Computed values

## Ni at the Σ9 (221)[1-10] symmetric tilt grain boundary in fcc Cu, 1.3 solute atoms per nm²
r2SCAN meta-GGA results
remark: this method missed its lab check; the solute's site lies off the boundary plane
segregation energy from its most stable site in bulk Cu (negative if bound) (most stable site): 0.00 eV